[TASK] interstitial hydrogen near the SiO2-on-Si0.75Ge0.25(110) interface, Si0.75Ge0.25 strained to Si, 0.3 Å into the Si0.75Ge0.25 from interface 1, 2 Si neighbours at charge +1, 1 Si at charge -1 (remark: one site in one model; shallow levels aren't counted): stable charge with the Fermi level at the VBM of Si0.75Ge0.25 = 1 e, stable charge with the Fermi level at the CBM of Si0.75Ge0.25 = -1 e